| Compound | Symmetry | Case | experiment | Functional | Result |
|---|---|---|---|---|---|
| Ta2Fe3Ga | P63/mmc | (10-10) surface | - | DFT (r2SCAN) | workfunction 4.47 eV |
| La<sub>3</sub>CuN<sub>3</sub> | P4/mmm | - | - | r²SCAN+rVV10 | atomic volume 17.6 Å^3/atom |
| Sc<sub>2</sub>Se<sub>3</sub> | Pnma | - | Sc2Se3 (Fddd): band gap = 2.13 eV | r²SCAN+rVV10 | calculated direct band gap 1.48 eV |
| BaWN<sub>3</sub> | P2<sub>1</sub>/c | - | - | DD-r²SCANH with spin-orbit coupling | E<sub>g</sub>^dir − E<sub>g</sub> (DD-r2SCANH) 0.04 eV |
| CuV5O12 | C2/m | - | - | r²SCAN+U with independent particles and r²SCAN+U's gap, at long wavelengths | static birefringence Δn (IPA) 0.446; static refractive index in the independent-particle approximation 2.87 |
| YBiO<sub>4</sub> | P2/c | - | - | ensemble Monte Carlo (on r²SCAN's valleys corrected by HSE06) | maximum electron drift velocity 1.81 10⁷ cm/s; E-field to attain 90% of max. electron velocity 270 kV/cm; electron drift mobility in the field direction from Monte Carlo simulation 130 cm² V⁻¹ s⁻¹; ensemble-averaged electron energy at a field strength of 300 kV/cm 0.162 eV; average electron velocity over the first 50 nm at 300 kV/cm 1.66 10⁷ cm/s; electron drift velocity at 300 kV/cm 1.69 10⁷ cm/s |
| Cu<sub>2</sub>SiSe<sub>3</sub> | Cc | - | - | an optimally tuned hybrid with spin-orbit coupling | calculated energy gap 1.61 eV |
| NaAlF<sub>4</sub> | Cmcm | - | - | DD-RSH-CAM | calculated E<sub>g</sub>^dir − E<sub>g</sub> (DD-RSH-CAM) 0.00 eV |
| Mo2BC | Cmcm | - | - | DFT (r2SCAN) | α²F-weighted log-average phonon energy from r2SCAN 14.6 meV; clean-limit London penetration depth (r2SCAN) 57 nm; ξ<sub>0</sub> (clean limit, r2SCAN) 36 nm; Fermi-surface variation of the superconducting energy gap Δ calculated with r2SCAN 160 %; electron–phonon coupling constant times mean square phonon energy in r2SCAN 769 meV² |
| PaVO<sub>5</sub> | C2/c | - | - | Boltzmann equation in the hybrid HSE06 | relative coherence contribution to the lattice thermal conductivity at room temperature (BTE, HSE06) 14.64 %; anisotropy factor κ<sub>lat</sub>(max)/κ<sub>lat</sub>(min) at room temperature from the BTE with the HSE06 hybrid functional 3.02; smallest eigenvalue of κ<sub>lat</sub> (HSE06, phonon BTE, T = 300 K) 1.10 W/m-K; mean frequency-normalised phonon linewidth at room temperature from HSE06 Boltzmann transport 4.50 %; mean phonon thermal conductivity at room temperature from Boltzmann transport with the HSE06 hybrid functional 2.47 W/m-K; orientation-averaged phonon thermal conductivity at room temperature for a crystallite size of 20 nm, calculated with the HSE06 hybrid functional 1.55 W/m-K |
| BeFe<sub>2</sub>O<sub>4</sub> | Pnma | - | - | Boltzmann equation in r²SCAN+U | fraction of the lattice thermal conductivity from wave-like tunneling at room temperature in r2SCAN with a Hubbard U correction 5.13 %; r2SCAN+U average phonon linewidth-to-frequency ratio at room temperature 1.7 % |
| K<sub>5</sub>AsS<sub>4</sub>Br<sub>2</sub> | Amm2 | - | - | r²SCAN with independent particles and HSE06's gap | V-number 22.7; polarization-dependent absorption edge shift 0.25 eV; independent-particle electronic dielectric constant 3.16; maximum theoretical power conversion efficiency (PCE) of a solar absorber layer 500 nm thick 0.4 %; optical absorption coefficient α at 589 nm 0.00 per μm |
| Ta<sub>2</sub>O<sub>5</sub> | Pmmn | - | Ta2O5 (phase not stated): thermal conductivity = 0.12 W/(m K) (cross-plane, 0.5-2.0 um sputtered film on silicon) | Boltzmann equation in r²SCAN | proportion of κ<sub>L</sub> due to wave-like phonon tunnelling at room temperature (Boltzmann equation, r2SCAN) 4.67 %; max-to-min anisotropy ratio of the phonon thermal conductivity at room temperature from r²SCAN BTE calculations 3.67; 300 K lattice thermal conductivity (LTC) in the lowest-κ direction from r2SCAN Boltzmann transport calculations 4.77 W/m-K; average phonon linewidth-to-frequency ratio at room temperature from the Boltzmann transport equation with r2SCAN 2.70 %; lattice thermal conductivity (κ<sub>xx</sub> + κ<sub>yy</sub> + κ<sub>zz</sub>)/3 at room temperature (r2SCAN, BTE) 10.82 W/m-K; mean phonon thermal conductivity κ<sub>ph</sub> at room temperature and 20 nm grain size calculated with the r2SCAN functional 6.25 W/m-K |
| ScMg<sub>3</sub>Pt<sub>4</sub> | Pmma | - | - | DFT (r2SCAN) | K<sub>0</sub> 138 GPa |
| Ni3Sn-type Ni<sub>3</sub>In | - | - | - | DFT (r2SCAN) | modulus of rigidity 65 GPa; elastic modulus (E) 172 GPa |
| TcIn | P4/nmm | - | - | r²SCAN+rVV10 | atomic volume 18.4 Å^3/atom |